First-principles data

crystal, symmetry, case, theory, calculated band gap [eV]
tetragonal Ta4OsFe3, P4/mmm, -, HSE06, 0.00
triclinic InTaO4, P1, -, r²SCAN, 3.48
triclinic ScAl3P4S12Se4, P1, -, HSE06, 2.75
Ge2SeTe, -, "sheet, -1.5% biaxial strain in its plane", evGW0@PBEsol, 0.62
rhombohedral Mg2NiGaO6, R3, -, r²SCAN, 0.00
TiSi3O8, P2/m, -, revTPSS, 1.20
tetragonal Ba2FeF6, I4/mmm, "AFM, alternating (001) planes", HSE06, 3.83
trigonal PbHgS2, P3m1, -, HSE06@PBE, 1.41